ordered Mg0.8Zn0.2Rh(110) surface (P4/mmm, #123), t_film = 6.5 Å / PBEsol (remark: doubtful) / density of states within about 0.2 eV of the Fermi energy: 1.102 states/eV per atom
CdPSe2S, Sb substituting for Se in a sheet, 1 in 12 / LDA (remark: doubtful) / substitution energy: 1.45 eV
MnRuRh2Ga2 intermetallic (Cm, #8) / HSE12s / density of states within about 0.4 eV of the Fermi energy: 0.326 states/eV per atom / spin polarization near the Fermi level: 29.04 % / maximum site-projected spin moment: 4.337 μB
ordered Cd0.25Hg0.75Se (I-42m, #121), point defect As(Se), 1 in every 16 substituted / LDA (remark: doubtful) / net spin magnetization integrated over the cell: 0.477 μB / maximum site-projected spin moment: 0.146 μB
NaCa3Bi2H (sodium calcium bismuth hydride) (Immm, #71), (100) facet, t_film = 4.6 Å / LDA / E_vac − E_VBM: 3.33 eV
Pt2GeSi2 (P21/m) / PBEsol / closest atom–atom distance: 2.373 Å
CsCl-type ruthenium monosilicide (Pm-3m, #221), point defect Ag(Si), 1 in every 16 substituted / BEEF-vdW / density of states within about 0.4 eV of the Fermi energy: 0.244 states/eV per atom
Hg3ZrSe2Cl6 (P21/c, #14), point defect Ga(Hg) (site 1 of 2), 8.33% Ga doping / M06-SX / theoretical widest band gap in the vicinity of the Fermi level: 2.369 eV / theoretical occupied-unoccupied gap: 0.939 eV / net spin magnetization integrated over the cell: 1 μB / maximum site-projected spin moment: 0.280 μB